formula & space group & system & functional & remark & result \\
\hline
orthorhombic intermetallic TiNi$_{5}$ & Cmmm & (001) in-plane biaxial strain of +1.5%, no out-of-plane cell relaxation & r2SCAN+rVV10 & - & DOS within ~0.2 eV of E$_{F}$ 1.069 states/eV per atom; E(ε) − E(0) 7.226 meV/atom; mean in-plane stress σ$_{∥}$ (positive = tensile) 6.705 GPa \\
monoclinic niobium vanadium selenide Nb$_{3}$VSe$_{10}$ & Pm & - & r2SCAN+D3(BJ) & - & mean atomic volume 26 Å³/atom \\
V2MoTiN4 & P-6m2 & - & HSE06 hybrid DFT & - & lowest q = 0 optical phonon frequency ν$_{opt}$ (minus sign if imaginary) 165.1 1/cm \\
trigonal SnMo$_{3}$Se$_{2}$Te$_{6}$ & P3m1 & - & vdW-DF-cx & - & calculated band gap 0.0 eV \\
tetragonal BeAu$_{2}$SiTe$_{4}$ & I-42m & - & MACE-MPA-0 (machine-learned potential) & - & Hill shear modulus 13.17 GPa; modulus of elasticity (Hill average) 36.26 GPa; elastic tensor component C$_{11}$ 62.14 GPa; elastic tensor component C$_{12}$ 46.00 GPa; elastic tensor component C$_{13}$ 41.59 GPa; elastic tensor component C$_{33}$ 60.07 GPa \\
orthorhombic Zr$_{2}$N$_{2}$Te & Immm & - & PET-OMat-S (machine-learned potential) & without LO-TO splitting & highest optical phonon frequency at Γ 593 1/cm \\
rhombohedral lithium bismuth niobium oxide LiBi$_{2}$NbO$_{6}$ & R3 & - & DFT (PBEsol) & doubtful & hole effective mass (harmonic mean over directions) 2.023 mₑ \\
hexagonal Na$_{3}$Sr$_{3}$Sb$_{2}$Bi & P-62m & - & HSE06 hybrid DFT & - & E$_{f}$ -0.9 eV/atom \\